Calculated properties

1. Hf2ZrSn2S10 (P-3m1): TASK electron band mass 0.78 m_e
2. In₃Fe₂ (P3̄m1), +1% biaxial strain parallel to (0001): PBEsol near-Fermi-level density of states (DOS, window half-width ≈ 0.2 eV) 0.494 states/eV per atom, spin polarisation near the Fermi level -44.46 %, maximum spin magnetic moment on a single atom 2.297 Bohr magnetons, strain-induced change in total energy 2.090 meV/atom, direction-averaged in-plane stress σip (positive for tension) 2.113 GPa
3. Ti2InN (R3m), -4.5% biaxial strain in the (11-20) plane, other dimensions held: PET-OMAD-S (machine-learned potential) strain-induced change in total energy 66.94 meV/atom, direction-averaged in-plane stress σip (positive for tension) -19.18 GPa
4. WC-type NbN: MVS near-Fermi-level density of states (DOS, window half-width ≈ 0.2 eV) 0.068 states/eV per atom
5. TaLaPb₂O₆ (C2/m): HSE06 calculated density 8.847 g/cm^3, avg. NN distance rNN 2.119 Å, lattice constant a 10.04 Å, cell parameter along the b axis 5.886 Å, c 6.301 Å, ∠(a, c) of the conventional cell 123.2 °
6. Ga₂MgGeO₆ (R3̄): TASK 50th-percentile optical transition energy 12.94 eV
7. Ag₃Ta₂ (I4/mmm), using the Ta₂Cu₃ cell parameters: HSE06 near-Fermi-level density of states (DOS, window half-width ≈ 0.2 eV) 0.495 states/eV per atom
8. LiFeBr2I2 (C2): r2SCAN+rVV10 maximum spin magnetic moment on a single atom 3.809 Bohr magnetons